Simulation summary

1. AlGaP2 (space group P-4m2, no. 115), Al_Ga–Ga_Al double antisite, charge: 0: r²SCAN energy required to interchange two atoms on nearby lattice sites -0.01 eV
2. HfZrO4 (hafnium zirconate) (space group P-4m2, no. 115): r2SCAN with HSE06 band edges p-type doping limit above the VBM 1.91 eV